Calculated properties

| Crystal | Case | Method | Remark | Result |
|---|---|---|---|---|
| thermal ALD of Mo on Mo(110) from MoO2Cl2, then CH3CH2I, then H2 | doses: 10 Pa for 2 s then 100 Pa for 10 s then 100 Pa for 10 s, with 5 s purges | a mean-field microkinetic model on optB88-vdW//rev-vdW-DF2 (worse than guessing on published processes) | this model missed its lab check; saturation is unsure, as dense layers rebuild the surface; no growth of Mo; that may be false, as this functional puts deposition too far uphill; not yet steady | net Mo loading per cycle at T = 100 °C 0.00 atoms/nm² |
| thermal ALD of MoSi2 on Si-terminated tetragonal MoSi2(112) from Mo(N(CH3)2)4, then SiH4 | doses: 10 Pa for 2 s then 100 Pa for 10 s, with 5 s purges | a mean-field microkinetic model on RPBE//rev-vdW-DF2 (worse than guessing on published processes) | this model missed its lab check; growth from the precursor alone may be false; the model has no sink for the precursor's carbon, so any that stays limits growth; no growth of MoSi2; that may be false, as this functional puts deposition too far uphill | net Mo loading per cycle at T = 100 °C 0.00 atoms/nm²; net Si loading per cycle at T = 100 °C 0.00 atoms/nm²; net Mo loading per cycle at T = 200 °C 0.00 atoms/nm²; net Si loading per cycle at T = 200 °C 0.00 atoms/nm²; net Mo loading per cycle at T = 300 °C 0.00 atoms/nm²; net Si loading per cycle at T = 300 °C 0.00 atoms/nm² |
| thermal ALD cycle MoI4 → purge → SiCl4 → purge → H2 → purge for Mo3Si on the Si-terminated (110) surface of Mo3Si | doses: 10 Pa for 2 s then 100 Pa for 10 s then 100 Pa for 10 s, with 5 s purges | a mean-field microkinetic model on r2SCAN+rVV10//rev-vdW-DF2 (worse than guessing on published processes) | this model missed its lab check; growth from the precursor alone may be false; unlimited, CVD-like growth from an endless supply of gas, off the film's composition, with solid MoI2 favoured | net Mo loading per cycle at T = 300 °C 10 atoms/nm²; net Si loading per cycle at T = 300 °C 1.9 atoms/nm²; net Mo loading per cycle at T = 400 °C 330 atoms/nm²; net Si loading per cycle at T = 400 °C 2.1 atoms/nm² |